Computed values

DFT-r2SCAN run on Ga₃B₅N₄As₄ in No. 8, neutral antisite Ga on the As sublattice (Ga_As) (site 3 of 4), 32-atom simulation cell finished: DOS within ~0.4 eV of E_F = 0.086 states/eV per atom
DFT-r2SCAN run on Co₃Si in No. 194, Ni replacing Co (Ni_Co), 1 of 18 replaced finished: DOS within ~0.4 eV of E_F = 1.078 states/eV per atom
DFT-PBEsol run on Nb3Si2 in P4/mbm, Ir substituting for Nb (6-fold site), 8.33% Ir (remark: doubtful: the average over energy may be far from the value at the Fermi level itself, and can even change the other way) finished: DOS within ~0.4 eV of E_F = 0.592 states/eV per atom
vdW-DF3-opt1 run on rock-salt indium phosphide finished: DOS within ~0.4 eV of E_F = 0.497 states/eV per atom
r2SCAN+rVV10 run on Ba3FeTa2O9 in P-3m1, neutral O vacancy (next to 2 Ta), 30-atom cell finished: DOS within ~0.4 eV of E_F = 0.122 states/eV per atom, spin polarization near the Fermi level = -54.36 %, net spin magnetisation per cell = 7.619 μ_B, largest local magnetic moment (spin contribution) = 3.554 μ_B
MS-B86bl run on rhombohedral nickel carbide, Re replacing Ni (Re_Ni), 1 of 24 replaced finished: DOS within ~0.4 eV of E_F = 0.599 states/eV per atom
DFT-HSE06 run on Sc₇BCl₁₂ in No. 148, Hf replacing Sc (Hf_Sc) (next to 6 Cl), 1 of 14 replaced finished: DOS within ~0.4 eV of E_F = 0.266 states/eV per atom
DFT-HSE06 run on InZr₇ in No. 225, neutral antisite Zr on the In sublattice (Zr_In), 32-atom simulation cell finished: DOS within ~0.4 eV of E_F = 1.098 states/eV per atom
DFT-PBEsol run on NiCeSb₂ in No. 129 finished: DOS within ~0.4 eV of E_F = 2.065 states/eV per atom
HISS run on CuPt₂Y in No. 139, Ta replacing Y (Ta_Y), 1 of 8 replaced finished: DOS within ~0.4 eV of E_F = 0.253 states/eV per atom
HSE12s run on Sc₄AsBi₃ in No. 65 finished: DOS within ~0.4 eV of E_F = 0.140 states/eV per atom
DFT-HSE06 run on Pd₂NiCo₃Fe₂ in No. 2 finished: DOS within ~0.4 eV of E_F = 0.346 states/eV per atom, spin polarization near the Fermi level = -37.91 %, largest local magnetic moment (spin contribution) = 3.193 μ_B
DFT-r2SCAN run on Tc₂P₃ in No. 12, neutral P vacancy defect (Vac_P) (site 3 of 3), 30-atom simulation cell finished: DOS within ~0.4 eV of E_F = 0.401 states/eV per atom
BEEF-vdW run on In₆Ag₃Ba₂ in No. 157, neutral antisite In on the Ba sublattice (In_Ba), 33-atom simulation cell finished: DOS within ~0.4 eV of E_F = 0.505 states/eV per atom
r2SCAN+SOC run on BaMoO3 in R-3m, Ce substituting for Ba, 1 in 7 finished: DOS within ~0.4 eV of E_F = 0.705 states/eV per atom
DFT-r2SCAN run on Sc5Pt4Zn in P4/mmm, Au substituting for Pt (next to 5 Pt, 8 Sc and 1 Zn), 1 in 16 finished: DOS within ~0.4 eV of E_F = 0.577 states/eV per atom